DFT results

the reaction CH3C* → CH3* + C* on Ru/Si-terminated CsCl-type RuSi(110) / RPBE//rev-vdW-DF2 (remark: not checked against measurements) / reaction energy (each species adsorbed separately) 1.08 eV
amorphous SiO2 with 4.1 OH per nm², reaction O-H* + Mo(C6H6)2 → O-Mo(C6H6)(C6H6·H)* at a full inhibitor layer of acetic acid (bound by AcOH + OH* → C2H3O2* + H2O; 3.4 per nm²), less one molecule per cell,, 1.45 nm² cell / rev-vdW-DF2//r²SCAN+rVV10 (remark: not checked against measurements; a spectator ligand has slipped on or left its metal; a structure isn't fully relaxed; one patch of a glass that a learned potential made; the slab has a lower form) / reaction energy (from the separated reactants to the adsorbed products) 0.51 eV
the reaction HCl* → Cl* + H* on Al-terminated RuAl(100) precovered with 20.5 O per nm², 1.07 nm² cell / r²SCAN+rVV10//rev-vdW-DF2 (remark: not checked against measurements; the surface itself rearranges; the layer rearranges into a lower form than its reference; an adsorbed state may be short-lived; the layer has a lower arrangement that the search missed; may include a further rebuilding of the surface) / reaction energy (each species adsorbed separately) -1.77 eV
the reaction cod* → cyclo[CCH2CH2CHCHCH2CH2CH]* + H* on Ir(211), cod: 1,5-cyclooctadiene / r²SCAN+rVV10//rev-vdW-DF2 (remark: not checked against measurements) / reaction energy (each species adsorbed separately) -0.59 eV
surface reaction CH₃C(N)NCO_ads → CH₃CN_ads + NCO_ads over Cu(111) / rev-vdW-DF2 (remark: not checked against measurements) / reaction energy (each species adsorbed separately) -0.10 eV
reaction Co(iPr-amd)* → Co* + iPr-amd* on Al/Co-terminated CoAl(110), iPr-amd: N,N'-diisopropylacetamidinate / RPBE//rev-vdW-DF2 (remark: this method puts whole depositions too far uphill; the program warned about an electronic state; may include the slab's own magnetism) / reaction energy (each species adsorbed separately) 0.39 eV
the reaction CH2CCHCCH* → CHCCHCCH* + H* on Mo(110) / r²SCAN+rVV10//rev-vdW-DF2 (remark: not checked against measurements) / reaction energy (each species adsorbed separately) -0.75 eV
the reaction MoNCl3* → MoCl3* + N* on Mo/N-terminated β-Mo2N(001) / r²SCAN+rVV10//rev-vdW-DF2 (remark: this method puts whole depositions too far uphill) / reaction energy (each species adsorbed separately) 0.53 eV
dissociation of adsorbed AlFI₂ into AlI₂* and F* on Al-terminated Al₃Ti(110) / optB88-vdW//rev-vdW-DF2 (remark: this method puts whole depositions too far uphill) / reaction energy (each species adsorbed separately) 0.36 eV
reaction Al(Me-amd)I2* → AlI2* + Me-amd* on Al-terminated θ-CuAl2(001), Me-amd: N,N'-dimethylacetamidinate / r²SCAN+rVV10//rev-vdW-DF2 (remark: this method puts whole depositions too far uphill) / reaction energy (each species adsorbed separately) 0.23 eV
CH₄* dissociation to CH₃* + H* on Si-terminated RhSi(011), a MnP-type structure indexed with b < a < c / RPBE//rev-vdW-DF2 (remark: not checked against measurements) / reaction energy (each species adsorbed separately) -0.19 eV
loss of one H atom from adsorbed CHCHC to the Rh(111) surface, leaving CCHC* and H*, at an iodine precoverage of 4.0 atoms per nm², in-plane cell area 1.01 nm² / r²SCAN+rVV10//rev-vdW-DF2 (remark: not checked against measurements; the slab's lower magnetic state isn't used) / reaction energy (each species adsorbed separately) 0.31 eV